* α-cristobalite SiO2(101) with a surface chlorine density of 4.9 nm⁻², etch step (*O)3SiCl + HF(g) → (*O)3SiF + HCl(g) (HF replacing Cl), 1.63 nm² cell: transition-state theory on HSE06-D3(BJ)//r²SCAN+rVV10 with a CCSD(T) cluster correction (remark: r2SCAN+rVV10 missed its lab check on barriers) base-10 logarithm of the reaction rate in s⁻¹ per unoccupied site, starting from the gaseous reactant at 1 Torr and 25 °C -20.3, base-10 logarithm of the reaction rate in s⁻¹ per unoccupied site, starting from the gaseous reactant at 1 Torr and 250 °C -10.5, base-10 logarithm of the reaction rate in s⁻¹ per unoccupied site, starting from the gaseous reactant at 1 Torr and 600 °C -5.2, base-10 logarithm of the first-order rate constant in s⁻¹ for reaction of the adsorbed reactant at 25 °C -13.4
* H/Si(110) at a coverage of one H on every top-layer Si atom, etch step (*Si)(*SiH)2SiH + HCl(g) → (*SiH)2SiHCl + *SiH (HCl breaking the Si-Si back bond), 1.25 nm² cell: transition-state theory on r²SCAN+rVV10 (remark: this method missed its lab check on barriers) base-10 logarithm of the reaction rate in s⁻¹ per unoccupied site, starting from the gaseous reactant at 1 Torr and 25 °C -30.7, base-10 logarithm of the reaction rate in s⁻¹ per unoccupied site, starting from the gaseous reactant at 1 Torr and 250 °C -16.2, base-10 logarithm of the reaction rate in s⁻¹ per unoccupied site, starting from the gaseous reactant at 1 Torr and 600 °C -8.3, base-10 logarithm of the first-order rate constant in s⁻¹ for reaction of the adsorbed reactant at 25 °C -24.0